Calculated properties

Interstitial C in 3C-SiC [F-43m] (net spin 0 μB at charge +2 and 1 μB at charge +1) was studied in DFT-r2SCAN (remark: this method missed its lab check), where its (2+/+) thermodynamic transition level above the valence band edge equals 0.70 eV and its (2+/+) thermodynamic transition level below the conduction band edge equals 1.02 eV.